DFT results

| Compound | Symmetry | System | Functional | Result |
|---|---|---|---|---|
| β-Ga2O3 | C2/m | Re on Ga's site, charge +4, on the Ga site with 4 O at 1.84 to 1.87 Å, atom: Ga with 6 O at 1.90 to 2.33 Å, 3.7 Å from the defect | DFT-r2SCAN | Bader charge of Ga (ground state) 1.99 e; change in the Bader charge of Ga (from the perfect crystal) -0.01 e |
| wurtzite AlN | P63mc | Ga on Al's site next to Ti on Al's site, charge +1, atom: Ga with 4 N at 1.93 to 1.99 Å, part of the defect | DFT-r2SCAN | Bader charge of Ga (ground state) 1.60 e |
| zinc-blende GaAs | F-43m | Se on As's site next to Si on As's site, charge 0 | DFT-r2SCAN | Bader charge of Ga (one atom 1.5 Å from the defect's centre) 0.51 e; Bader charge of Ga (mean over 2 atoms 3.1 Å from the defect's centre) 0.50 e; Bader charge of Ga (mean over 2 atoms 3.2 Å from the defect's centre) 0.71 e; Bader charge of As (mean over 2 atoms 3.5 Å from the defect's centre) -0.66 e; Bader charge of Ga (one atom 4.2 Å from the defect's centre) 0.50 e; Bader charge of Ga (one atom 4.3 Å from the defect's centre) 0.72 e |
| ordered Hf<sub>0.5</sub>Zr<sub>0.5</sub>O<sub>2</sub> | Pc, No. 7 | Ga substituting for Hf next to Ti substituting for Hf (Ga<sub>Hf</sub>–Ti<sub>Hf</sub>), polar orthorhombic phase, Hf and Zr in alternate (001) planes, charge -1, atom: Ga with 6 O at 1.91 to 2.35 Å, part of the defect | DFT-r2SCAN | Bader charge of Ga (ground state) 1.97 e |
| Pt | Fm-3m, No. 225 | gallium on a platinum site at a coherent twin boundary (CTB) on (111) | DFT-r2SCAN | Bader charge of Ga (on the site nearest the fault plane) 1.02 e; distance from Ga to its nearest atom (on the site nearest the fault plane) 2.756 Å; Bader charge of Ga (far from the fault) 1.03 e; distance from Ga to its nearest atom (far from the fault) 2.744 Å; relaxation volume (far from the fault) -1.4 Å³ |